| Crystal | Space group | Case | Theory | Remark | Result |
|---|---|---|---|---|---|
| BaRh2P2 | I4/mmm | neutral Ba vacancy, 25-atom cell, from the pure elements | MACE-MPA-0 (machine-learned potential) | - | ΔEf 2.64 eV |
| LiGaAs2O7 | C2 | neutral Ga interstitial, 33-atom cell | LDA | - | theoretical widest gap in the density of states around EF 1.762 eV; theoretical HOMO-LUMO gap 0.000 eV |
| ZnRh2Nb | I4/mmm | V_Rh^0 center, 32-atom cell | r2SCAN | - | mean outward relaxation of the nearest neighbours around the defect -0.030 Å; largest atomic shift in the host crystal 0.062 Å |
| SnGa4Pd3Ba2 | C222 | - | r2SCAN | - | lattice parameter a 6.365 Å; b lattice parameter 6.368 Å; length of lattice vector c 10.98 Å |
| Cu2AuMg | P4/mmm | Mg_Au^0 center, 32-atom cell | AM05 | - | average DOS within approximately ±0.4 eV of the Fermi level 0.302 states/eV per atom |
| TiSe2 | Fd-3m | (001) face, 10.0 Å film | r2SCAN+SOC | - | valence band maximum below the vacuum level 5.65 eV |
| AuKI4 | P2_1/c | H_i^0 center, 24-atom cell | HSE06 | - | theoretical widest gap in the density of states around EF 1.769 eV; theoretical HOMO-LUMO gap 0.000 eV |
| Ru2Zr3Si4 | C2/m | - | r2SCAN | - | lattice parameter a 10.17 Å; b lattice parameter 4.016 Å; length of lattice vector c 7.715 Å; calculated density 6.606 g/cc; nearest-neighbor distance averaged over all atoms 2.483 Å; conventional-cell β 110.3 deg |
| RuFeSi | Cmcm | (100) surface, 7.6 Å film | PBEsol | - | work function Φ 5.18 eV |
| ordered Ba2Si0.5Ge0.5 | R-3m | V_Ge^0 center, 24-atom cell, from the pure elements | r2SCAN | - | ΔEf 2.03 eV |
| Al12Cu3Ag | Fmmm | Au_Cu center (next to 4 Ag and 8 Al), 1 in 6 | r2SCAN | - | lattice parameter a 5.614 Å; b lattice parameter 5.616 Å; length of lattice vector c 30.92 Å; average distance from the dopant site to its 12 nearest neighbors 2.794 Å; ΔV/V (per-atom volumes) 1.425 % |
| Ag2CuIn4 | C2/m | (100) surface, 11.9 Å film | LDA | - | theoretical band gap 0.00 eV |
| Rb2PdP2 | Cmcm | - | r2SCAN+SOC | doubtful: it includes the strain energy of another functional's geometry | enthalpy of formation -0.63 eV per atom |
| CuBC4N4 | P-43m | Cr_Cu center, 1 in 4 | r2SCAN | - | theoretical widest gap in the density of states around EF 1.987 eV; theoretical HOMO-LUMO gap 1.987 eV |
| ZrW3S6Te2 | Imm2 | - | SCAN+rVV10 | - | average DOS within approximately ±0.4 eV of the Fermi level 0.367 states/eV per atom |
| Ti4C | R-3m | (10-11) face, 10.3 Å film | r2SCAN | - | work function Φ 3.15 eV |
| CuRh4 | I4/m | (110) face, 4.2 Å film | PBEsol | - | surface energy σ 2.99 J m⁻² |
| ScAg2CoF7 | Imma | Cl substituting for F (next to 1 Sc), 1 in 28 | r2SCANh | not the ground state | theoretical widest gap in the density of states around EF 2.412 eV; net spin magnetisation per cell 12 μB; largest single-site spin moment (m_max) 2.721 μB |
| ReU3O12 | Im-3m | - | PBEsol | - | magnetic moment per atom 0.05 μB per atom |
| PtPd4Se8 | R-3m | neutral Pd vacancy (site 2 of 2), 52-atom cell | PBEsol | - | average DOS within approximately ±0.4 eV of the Fermi level 0.457 states/eV per atom |
| ordered W1.5Mo1.5Al | R32 | (10-10) face, 4.0 Å film | r2SCAN | - | average DOS within approximately ±0.2 eV of the Fermi level 0.763 states/eV per atom |
| InAu2Ni | - | (100) film, about 8 Å thick ({110} on the underlying tetragonal axes), with Ag for the outermost In | vdW-DF-C09 | doubtful | average DOS within approximately ±0.2 eV of the Fermi level 0.528 states/eV per atom |
| ScGeSb3Te7 | P3m1 | V_Te^0 center (site 7 of 7), 36-atom cell, from the pure elements | LDA | doubtful: it includes the strain energy of another functional's geometry | ΔEf 1.67 eV |
| Ta3TeI7 | P6_3mc | sheet, 1 layer | HSE06+D3(BJ) | doubtful | electron affinity χ 4.29 eV |